Computed values

With hybrid DFT (HSE06), we obtain for BaMg2CdGa2Ge2O10F2 [No. 5] a calculated least direct gap of 4.78 eV, a density of 4.75 g/cm³ and an energy above competing phases of -11 meV/atom.

Calculations on Y3ZrN4 [No. 65] with r²SCAN+rVV10 yield a volume of 13.7 Å³ per atom.

With DFT (r2SCAN), we obtain for EuGa3Nb12O35F [No. 1] a formation energy of -2.75 eV per atom.

With DFT (r2SCAN), we obtain for Y2WC2 [No. 15] a net magnetic moment of 0.00 μB per atom.

Calculations on ordered IrTe1.5Se1.5 (001) [No. 4] with r²SCAN+rVV10 (remark: may be polar) yield a surface energy of 0.73 J/m².

With DFT (PBEsol), we obtain for CaTi4Sn3O12 [No. 2] a density of 4.56 g/cm³.

With DFT (r2SCAN), we obtain for La2TaVO6 [No. 14] a volume of 12.9 Å³ per atom.

With DFT (r2SCAN), we obtain for Fe2Pd5Pt2 [No. 8] a formation energy of -0.20 eV per atom.